First-principles data

Within r2SCAN meta-GGA, rhombohedral Er5Zr3N8 (space group R-3m) (remark: 4f moments left out) is found to have a magnetic moment of 0.00 Bohr magnetons per atom.

tetragonal Hf2Pd2In (space group P4/mbm) was studied in r2SCAN meta-GGA, where its magnetic moment equals 0.00 Bohr magnetons per atom.